Simulation summary

[r²SCAN-D4//ωB97X-D3(BJ)] gas-phase dissociative electron attachment e⁻ + Zr(NH2)(NMe2) → Zr(NH2) + NMe2⁻ (remark: not checked against measurements; a ground state's spin is unsure): thermochemical threshold energy at 0 K = 3.38 eV